r2SCAN+rVV10 shifted to the HSE06 gap predicts that Cm(NO3)(SO4)·3H2O (P21/m, #11) has a direct optical absorption onset E_onset at 1 μm⁻¹ of 5.18 eV, a calculated absorption onset relative to the band gap of 0.09 eV, a direct optical absorption onset E_onset at 10 μm⁻¹ of 6.79 eV, a direct absorption coefficient at 589 nm of 0.00 per μm and a theoretical maximum power conversion efficiency of a 0.5 μm thick solar cell from direct absorption of 0.0 %.
r2SCAN+U shifted to the HSE06 gap predicts that Rb2MnF5 (P4/mmm) has a direct optical absorption onset E_onset at 1 μm⁻¹ of 6.53 eV, a calculated absorption onset relative to the band gap of 2.44 eV, a direct optical absorption onset E_onset at 10 μm⁻¹ of 6.85 eV, a direct absorption coefficient at 589 nm of 0.00 per μm and a theoretical maximum power conversion efficiency of a 0.5 μm thick solar cell from direct absorption of 0.0 %.
r2SCAN+rVV10 shifted to the HSE06 gap gives Rb2NaZn2H5C4O14 (P21/c) a direct optical absorption onset E_onset at 1 μm⁻¹ of 7.22 eV, a calculated absorption onset relative to the band gap of 0.89 eV, a direct optical absorption onset E_onset at 10 μm⁻¹ of 7.99 eV, a direct absorption coefficient at 589 nm of 0.00 per μm and a theoretical maximum power conversion efficiency of a 0.5 μm thick solar cell from direct absorption of 0.0 %.
r2SCAN+U shifted to the HSE06 gap gives UCs2OCl5 (I4mm, #107) a direct optical absorption onset E_onset at 1 μm⁻¹ of 4.48 eV, a calculated absorption onset relative to the band gap of 0.77 eV, a direct optical absorption onset E_onset at 10 μm⁻¹ of 5.45 eV, a direct absorption coefficient at 589 nm of 0.00 per μm and a theoretical maximum power conversion efficiency of a 0.5 μm thick solar cell from direct absorption of 0.1 %.
r2SCAN+rVV10 shifted to the HSE06 gap predicts that C10H9BrClNO2 (P21, #4) has a direct optical absorption onset E_onset at 1 μm⁻¹ of 4.91 eV, a calculated absorption onset relative to the band gap of 0.00 eV, a direct optical absorption onset E_onset at 10 μm⁻¹ of 5.03 eV, a direct absorption coefficient at 589 nm of 0.00 per μm and a theoretical maximum power conversion efficiency of a 0.5 μm thick solar cell from direct absorption of 0.0 %.
r2SCAN shifted to the HSE06 gap predicts that Ba2LaPuO6 (barium lanthanum plutonium oxide) (P21/c, #14) has a direct optical absorption onset E_onset at 1 μm⁻¹ of 4.02 eV, a calculated absorption onset relative to the band gap of 0.78 eV, a direct optical absorption onset E_onset at 10 μm⁻¹ of 5.08 eV, a direct absorption coefficient at 589 nm of 0.00 per μm and a theoretical maximum power conversion efficiency of a 0.5 μm thick solar cell from direct absorption of 0.3 %.
r2SCAN shifted to the HSE06 gap predicts that Bi14WO24 (P1) has a direct optical absorption onset E_onset at 1 μm⁻¹ of 3.98 eV, a calculated absorption onset relative to the band gap of 0.18 eV, a direct optical absorption onset E_onset at 10 μm⁻¹ of 4.21 eV, a direct absorption coefficient at 589 nm of 0.00 per μm and a theoretical maximum power conversion efficiency of a 0.5 μm thick solar cell from direct absorption of 0.1 %.
r2SCAN+rVV10 shifted to the HSE06 gap predicts that CaCsI2Cl (P4/mmm, #123) has a direct optical absorption onset E_onset at 1 μm⁻¹ of 5.29 eV, a calculated absorption onset relative to the band gap of 0.31 eV, a direct optical absorption onset E_onset at 10 μm⁻¹ of 5.72 eV, a direct absorption coefficient at 589 nm of 0.00 per μm and a theoretical maximum power conversion efficiency of a 0.5 μm thick solar cell from direct absorption of 0.0 %.
r2SCAN+rVV10 shifted to the HSE06 gap gives CaTlAsCl6 (P312, #149) a direct optical absorption onset E_onset at 1 μm⁻¹ of 4.05 eV, a calculated absorption onset relative to the band gap of 0.36 eV, a direct optical absorption onset E_onset at 10 μm⁻¹ of 4.14 eV, a direct absorption coefficient at 589 nm of 0.00 per μm and a theoretical maximum power conversion efficiency of a 0.5 μm thick solar cell from direct absorption of 0.0 %.
r2SCAN+rVV10 shifted to the HSE06 gap predicts that Cs2KBr3 (cesium potassium bromide) (P-3m1, #164) has a direct optical absorption onset E_onset at 1 μm⁻¹ of 5.56 eV, a calculated absorption onset relative to the band gap of 0.03 eV, a direct optical absorption onset E_onset at 10 μm⁻¹ of 6.21 eV, a direct absorption coefficient at 589 nm of 0.00 per μm and a theoretical maximum power conversion efficiency of a 0.5 μm thick solar cell from direct absorption of 0.0 %.
r2SCAN shifted to the HSE06 gap + spin-orbit coupling gives CuCa2O2I (R-3m, #166) a direct optical absorption onset E_onset at 1 μm⁻¹ of 3.78 eV, a calculated absorption onset relative to the band gap of 0.54 eV, a direct optical absorption onset E_onset at 10 μm⁻¹ of 4.00 eV, a direct absorption coefficient at 589 nm of 0.00 per μm and a theoretical maximum power conversion efficiency of a 0.5 μm thick solar cell from direct absorption of 0.3 %.
r2SCAN+rVV10 shifted to the HSE06 gap gives PaTl2Br4Cl2 (C2/m, #12) a direct optical absorption onset E_onset at 1 μm⁻¹ of 3.82 eV, a calculated absorption onset relative to the band gap of 1.06 eV, a direct optical absorption onset E_onset at 10 μm⁻¹ of 5.78 eV, a direct absorption coefficient at 589 nm of 0.00 per μm and a theoretical maximum power conversion efficiency of a 0.5 μm thick solar cell from direct absorption of 1.7 %.